{"formula": "hexagonal MgTa2N3", "sg": "P63/mcm", "xc": "r2SCAN", "density [g/cm3]": 11.60, "formation energy with respect to competing phases [meV atom⁻¹]": -64, "E_coh [eV/atom]": 6.74, "electronic density of states at the Fermi level N(EF) [per eV per atom]": 0.00}
{"formula": "monoclinic SrMnO2", "sg": "P2/c", "xc": "r2SCAN", "magnetic moment [μB per atom]": 0.00}
{"formula": "LiTiCoSn", "sg": "F-43m", "xc": "r2SCAN", "mean atomic volume [Å^3/atom]": 13.9}
{"formula": "tetragonal Os2Si3", "sg": "P-4c2", "xc": "derived from DFT (r2SCAN)", "Eg (r2SCAN starting point of G0W0) [eV]": 0.84}
{"formula": "orthorhombic CuFeO3", "sg": "P212121", "xc": "r2SCAN+U+rVV10", "K0 [GPa]": 128}
{"formula": "cubic Co2WAl", "sg": "Fm-3m", "xc": "r2SCAN", "mean atomic volume [Å^3/atom]": 12.6}
{"formula": "hexagonal Th3PbC2", "sg": "P63/mmc", "xc": "r2SCAN", "enthalpy of formation [eV/atom]": -0.50}
{"formula": "tetragonal ScMn2B2", "sg": "I4/mmm", "case": "(001) surface", "xc": "r2SCAN", "E_surf [J/m2]": 3.08}
{"formula": "Ho2GaSi", "sg": "P21/m", "xc": "r2SCAN", "K0 [GPa]": 86}
{"formula": "orthorhombic Ti3H2", "sg": "Immm", "xc": "r2SCAN", "remark": "the crystal is unstable", "decomposition energy per H2 released [eV per molecule]": 1.40}
{"formula": "rhombohedral Mg2RhCu3", "sg": "R-3m", "xc": "r2SCAN", "enthalpy of formation [eV/atom]": -0.22}
{"formula": "tetragonal Ga2Te5", "sg": "I4/m", "case": "(101) surface", "xc": "r2SCAN+rVV10", "E_surf [J/m2]": 0.42}
{"formula": "trigonal HfMnSb2", "sg": "P-3m1", "case": "(01-12) surface", "xc": "r2SCAN", "E_surf [J/m2]": 0.81}
{"formula": "tetragonal AgIn3As2Te2", "sg": "P-4m2", "xc": "HSE06", "calculated bandgap energy [eV]": 0.42}
{"formula": "AgBiTe2", "sg": "R-3m", "xc": "r2SCAN+rVV10", "K0 [GPa]": 56}
{"formula": "InAlTe3", "sg": "Cm", "xc": "r2SCAN+rVV10", "magnetic moment [μB per atom]": 0.00}